DFT results

Within SOGGA, Al5Co2NiPtRu [Amm2, #38] (remark: doubtful: it includes the strain energy of another functional's geometry) is found to have an energy of mixing from RuCo2Ni2Al5 and RuCo2Pt2Al5 in the Amm2 structure of 10.01 meV/atom.